{"formula": "RuCpEt(CO)2 adsorbed on Mo(110), with half a layer of O in threefold hollows (2×1)", "case": "coverage 0.89 per nm², intact", "xc": "rev-vdW-DF2", "remark": "not checked against measurements", "adsorption energy E_ads (negative = exothermic) [eV]": -1.18}
{"formula": "0.25 ML O(fcc)/Ir(111)-(2×2)", "case": "C atom (bonded to 3 C and Ir) of intact adsorbed (1,3-cyclohexadiene)(methylcyclopentadienyl)iridium, coverage 0.98 per nm²", "xc": "PBEsol ΔSCF on r2SCAN+rVV10 geometries", "remark": "its lab check passed, but had no case like this", "BE(C 1s) relative to the Fermi edge with single-line experimental calibration [eV]": 285.41}
{"formula": "Ta((CH3)3CN)(N(CH3)2) adsorbed on Al-terminated Al3Ta(110)", "xc": "RPBE//rev-vdW-DF2", "remark": "the same calculation in rev-vdW-DF2 missed its lab check", "formation energy taking Ta(s), CH4(g), NH3(g) and H2(g) as the reference states [eV]": 5.39}
{"formula": "the aqueous conversion of [WO2(C2O4)(OH)(H2O)]⁻ (distorted octahedral, singlet, ligand bound by 2 carboxyl O) to [WO2(C2O4)(OH)]⁻ (trigonal bipyramidal, singlet, ligand bound by 2 carboxyl O)", "case": "balanced by liquid water; ligand, in any protonation state: oxalate", "xc": "LC-ωPBE-D3(BJ)/SMD//B3LYP-D4 with no outer waters", "remark": "not checked against measurements", "Gibbs energy change under standard-state conditions at 25 °C [kJ mol⁻¹]": 6.0}
{"formula": "a-In–Ga–Zn–O with cation ratio In:Ga:Zn = 10:1:1", "case": "In atom (bonded to 6 O; 3.69 Å from the defect) at interstitial H (charge -1; as a hydroxyl; nearest metals In at 2.6 Å, Ga at 2.7 Å, In at 2.7 Å, In at 3.1 Å and Zn at 3.2 Å)", "xc": "LAK on r2SCAN geometries", "remark": "such values missed their lab check, which had only other elements; a learned potential made the glass; metals trap two of the electrons, and in HSE06 such forms are almost never as stable as charge +1; includes a lasting rearrangement of the glass", "¹¹⁵In quadrupole coupling C_Q (eQV_zz/h) [MHz]": 125}
{"formula": "the reaction WOCl4* + H* → WOCl3* + HCl* on W(110)", "xc": "RPBE//rev-vdW-DF2", "remark": "the barrier may be far too high, as the path may not begin at the reactant's lowest pose; only an estimate, as no saddle converged", "E_a relative to separately adsorbed reactants [eV]": 2.01}
{"formula": "a-Si3N4 surface bearing 4.3 NH2 groups and 4.3 NH groups per nm²", "case": "reaction N-H* + TiCl4 → N-TiCl3* + HCl at a full inhibitor layer of acetic acid (bound by AcOH + NH2* → C2H3O2* + NH3; 4.3 per nm²), 1.16 nm² cell, gas at 10 Pa", "xc": "transition-state theory on HSE06-D3(BJ)//r2SCAN+rVV10", "remark": "not checked against measurements; its edge-sharing tetrahedra may be unusually reactive; one patch of a glass that a learned potential made; the slab has a lower form; with estimated vibrations", "log10(r_net / s⁻¹) per site at 150 °C, competing reactions neglected": -3.2, "log10(r_net / s⁻¹) per site at 250 °C, competing reactions neglected": -2.1, "log10(r_net / s⁻¹) per site at 350 °C, competing reactions neglected": -1.8}
{"formula": "O vacancy near the interface of SiO2 on Si0.75Ge0.25(110) strained to Si", "case": "0.6 Å into the amorphous SiO2 from interface 2, at a site bonded to 2 Si", "xc": "TASK", "remark": "one site in one model; shallow levels aren't counted", "stable charge state q for E_F anywhere in the Si0.75Ge0.25 band gap [e]": 0.00}
{"formula": "electron-induced dipolar dissociation of gaseous AlFBr into F⁻ and AlBr⁺", "xc": "ωB97M-V//ωB97X-D3(BJ)", "remark": "not checked against measurements", "0 K thermochemical limit for the reaction [eV]": 10.22}
{"formula": "the gas-phase ion-pair formation e⁻ + GeH3(SiMe3) → GeH3⁻ + SiMe3⁺ + e⁻", "xc": "B2GP-PLYP-D3(BJ)//ωB97X-D3(BJ)", "remark": "not checked against measurements", "0 K thermochemical limit for the reaction [eV]": 7.90}
{"formula": "gas-phase dissociative ionization e⁻ + ZrCl4(OMe2) → ZrCl4 + Me2O⁺ + 2 e⁻", "xc": "r2SCAN-D4//ωB97X-D3(BJ)", "remark": "not checked against measurements", "0 K thermochemical limit for the reaction [eV]": 10.15}
{"formula": "amorphous Ta2O5 with 4.7 OH/nm²", "case": "reaction C4H12NOSi* + H* → C4H13NOSi at a full inhibitor layer of bis(dimethylamino)dimethylsilane (bound by SiMe2(NMe2)2 + H* → SiC4H12N* + C2H7N; 3.1 per nm²), 1.27 nm² cell", "xc": "transition-state theory on ωB97M-V//r2SCAN+rVV10", "remark": "r2SCAN+rVV10 missed its lab check on layers' densities and losses; one patch of a glass that a learned potential made; the slab has a lower form", "Arrhenius E_a,fwd at 250 °C [eV]": 0.48, "log10 k_fwd (k_fwd in s⁻¹) at 250 °C": 8.5, "decadic logarithm of the reverse reaction rate constant, k in s⁻¹, at 250 °C": 12.5, "activation energy from the local Arrhenius slope for gaseous product desorption at 250 °C [eV]": 1.75, "log10 of the first-order rate constant for desorption of the gaseous product in s⁻¹ at 250 °C": 3.0}
{"formula": "a single Cu adatom at a close-packed step, with Ge in every second site of its edge, of Cu(100)", "xc": "RPBE", "remark": "the added element's arrangement is assumed", "ΔE(terrace → step foot) [eV]": -0.221}
{"formula": "interstitial O in amorphous InGaZnO4 of low density (5.53 g/cm³)", "case": "mean over sites, Fermi level at the conduction band minimum, against ½O2", "xc": "HSE06", "remark": "a learned potential made the glass; not checked against measurements, and a related check on crystals missed", "defect formation energy E^f[X^q] for q = 0 [eV]": 0.97, "defect formation energy E^f[X^q] for q = -2 [eV]": -1.18}
{"formula": "electron-attachment-induced fragmentation of vapor-phase CClBrI into CBrI⁻ and neutral Cl", "xc": "ωB97M-V//ωB97X-D3(BJ)", "remark": "not checked against measurements", "0 K thermochemical limit for the reaction [eV]": 1.02}
{"formula": "elementary step AlHF* → AlH* + F* at the Al/Ni-terminated (110) surface of NiAl", "xc": "harmonic transition-state theory on rev-vdW-DF2", "remark": "this method missed its lab check on barriers", "200 °C forward rate constant, log10(k/s⁻¹)": 4.5, "300 °C forward rate constant, log10(k/s⁻¹)": 5.9, "400 °C forward rate constant, log10(k/s⁻¹)": 6.9, "log10 k_b (s⁻¹ per site, unit coverages) at 300 °C": 12.7}
{"formula": "the sublimation Al2(StBu)6(s) → Al2(StBu)6(g)", "case": "molecular crystal, space group P-1, 1 formula unit per primitive cell, an ordered model of a disordered crystal", "xc": "r2SCAN+rVV10//rev-vdW-DF2", "remark": "the same calculation in rev-vdW-DF2 missed its lab check on differences between like compounds", "vibrationless sublimation energy Δ_subE at 0 K [kJ mol⁻¹]": 181.7, "enthalpy of sublimation at 298 K, estimated as the static sublimation energy minus 2RT [kJ mol⁻¹]": 176.8}
{"formula": "rock-salt YS", "sg": "Fm-3m", "case": "(111) top surface, current in that plane and perpendicular to [10-1], single crystal with fully diffuse surfaces", "xc": "r2SCAN + a Boltzmann size-effect model", "remark": "not checked against measurements; its bulk resistivity comes from a calculation that missed its lab check", "line resistivity at 295 K (5 nm CD, aspect ratio 1) [uOhm cm]": 43.8, "line resistivity at 295 K (10 nm CD, aspect ratio 1) [uOhm cm]": 33.1, "line resistivity at 295 K (20 nm CD, aspect ratio 1) [uOhm cm]": 28.1}
{"formula": "solid Ta(C8H5F3NO)(OiPr)4 (C8H5F3NO has SMILES [O-]C(=Cc1ccccn1)C(F)(F)F)", "case": "molecular crystal, space group P21/c, 4 formula units per primitive cell, hypothetical packing copied from the Nb analogue", "xc": "rev-vdW-DF2", "dens. [g/cm3]": 1.672, "unit cell dimension along the unique axis [Å]": 18.983}
{"formula": "Ir monomer on Rh(111)", "xc": "PBEsol", "remark": "the same calculation in r2SCAN+rVV10 missed its lab check on metal adatoms; functionals disagree on its spin", "adatom adsorption energy, E_ads = E(slab+atom) − E(slab) − E(atom) [eV]": -5.854}
{"formula": "gaseous Co(CO)2(NO)(N2)", "xc": "PBE0-D3(BJ)", "Co-C internuclear separation (center-ligand) [Å]": 1.811, "shortest center-to-ligand Co-N distance [Å]": 1.673, "longest Co–N distance from central atom to ligand [Å]": 1.913, "IAO charge on the central Co [e]": 0.71, "atoms-in-molecules (AIM) charge of the central Co atom [e]": 0.78}
{"formula": "gaseous CoF3", "case": "name: cobalt trifluoride", "xc": "B2GP-PLYP-D3(BJ)//ωB97X-D3(BJ)", "remark": "not checked against measurements", "vertical ionisation energy (VIE) [eV]": 13.54, "EA (vertical) [eV]": 3.51}
{"formula": "cobalt aluminide", "sg": "#221", "case": "carbon diffusing interstitially, at the highest saddle for diffusion in three dimensions, C next to 4 Co and 2 Al", "xc": "r2SCAN", "remark": "run without spin, though r2SCAN would give the crystal moments", "energy ħω of the lower of the two C modes transverse to the diffusion path (frozen lattice) [meV]": 89, "ħω of C (stiffer of two modes perpendicular to the path, fixed host) [meV]": 100}
{"formula": "gas-phase dissociative electron attachment e⁻ + GaH2(OMe) → GaH(OMe)⁻ + H", "xc": "PBE0-D3(BJ)//ωB97X-D3(BJ)", "remark": "not checked against measurements", "0 K thermochemical limit for the reaction [eV]": 1.77}
{"formula": "clean C54-TiSi2(001) slab", "case": "C atom (in C3H9Si; bonded to 3 H and Si, and to Ti of the surface) of reacted SiMe3Cl (split into C3H9Si (on Si and Ti) and Cl (on Ti)), coverage 0.64 per nm²", "xc": "PBEsol ΔSCF on r2SCAN+rVV10 geometries", "remark": "its lab check passed, but had no case like this; the thin slab distorts; the surface is metastable, as it has a lower form; other products may be lower", "BE(C 1s) relative to the Fermi edge with single-line experimental calibration [eV]": 284.56}
{"formula": "amorphous Ga-Zn oxide (Ga:Zn = 1:2)", "case": "Zn atom (bonded to 5 O at 1.92 to 2.30 Å), defect-free, quenched sample 2", "xc": "LAK on r2SCAN geometries", "remark": "such values missed their lab check; a learned potential made the glass; the sign means little, as η is near 1", "electric quadrupole interaction constant C_Q(⁶⁷Zn) [MHz]": 15.6}
{"formula": "gas-phase dissociation Rh(allyl)(CO)⁻ → Rh(CO)⁻ + allyl", "xc": "ωB97M-V//ωB97X-D3(BJ)", "remark": "not checked against measurements", "0 K dissociation energy [eV]": 2.64}
{"formula": "gas-phase dissociation Ni(acac) → Ni + acac", "case": "acac: acetylacetonato", "xc": "r2SCAN-D4//ωB97X-D3(BJ)", "remark": "not checked against measurements; an electronic state is unsure", "dissociation energy at 0 K [eV]": 4.12}
{"formula": "ZrO2:Y,Ti (antipolar Pbca, Y = 6.25% of cations, Ti = 3.12% of cations, compensating V_O = 1.56% of O sites)", "case": "stress-free, one quasi-random Zr29Y2TiO63 cell", "xc": "PBEsol", "remark": "not checked against measurements", "calculated bandgap energy (counting any defect levels) [eV]": 3.2}
{"formula": "gaseous MoCl(NCMe)2⁺", "case": "quintet, cation of: bis(acetonitrile)chloromolybdenum", "xc": "ωB97X-D3(BJ)", "Hirshfeld partial charge on molybdenum [e]": 0.63, "Hirshfeld partial charge on chlorine [e]": -0.23, "least positive Hirshfeld charge on one acetonitrile ligand [e]": 0.28, "most positive Hirshfeld charge on one acetonitrile ligand [e]": 0.32, "Hirshfeld spin population ρ_spin(Mo)": 3.50, "Hirshfeld spin population ρ_spin(Cl)": 0.16}
{"formula": "a-SiO2 (1.4 free OH nm⁻²)", "case": "etch step (*O)3Si(OH) + HF(g) + NH3(g) → (*O)3SiF + H2O(g) + NH3(g) (HF replacing OH, with NH3 as the proton's relay), at the Si that starts bonded to O at 1.62, O at 1.64, O at 1.64 and O at 1.66 Å, whose 1.62 Å bond breaks, 1.45 nm² cell", "xc": "r2SCAN+rVV10", "remark": "one patch of a glass that a learned potential made; one site of one small amorphous model; other bonds change too; the surface is metastable, as it has a lower form", "calculated thin-slab band gap including surface states after the reaction step and removal of any gaseous product [eV]": 5.83}
{"formula": "Cl⁻ production by DEA to gas-phase MgCl(OH) with Mg(OH) as the neutral fragment", "xc": "r2SCAN-D4//ωB97X-D3(BJ)", "remark": "not checked against measurements", "0 K thermochemical limit for the reaction [eV]": 1.16}